Task: estimate the HSE06+D3(BJ) result for neutral V_La in LaHCl2 (R3m) (relative to the pure elements, supercell of 28 atoms) (remark: doubtful: it includes the strain energy of another functional's geometry).
Answer: defect formation energy 9.02 eV

Task: estimate the optB88-vdW result for CaLa2Ag6 (P6/mmm).
Answer: D(E) averaged from about 0.4 eV below to about 0.4 eV above EF 0.674 states/eV per atom

Task: estimate the r²SCAN result for Al substituting for Zn (site 1 of 3) in Mg3Zn3S4Se2 (Cm) (11.1% Al).
Answer: lattice constant a 14.60 Å, unit-cell parameter b 4.037 Å, cell length c 9.416 Å, mean dopant-site bond length (CN = 4) 2.343 Å and ΔV/V (per-atom volumes) 0.732 %

Q: What does HSE06+D3(BJ) give for S substituting for Br in PdSe6Br2 (P-1) (1 in 6)?
A: The calculated ε(lowest unoccupied) − ε(highest occupied) is 0.714 eV, the total spin moment per cell is 1 Bohr magnetons and the highest spin magnetic moment among all atomic sites is 0.334 Bohr magnetons.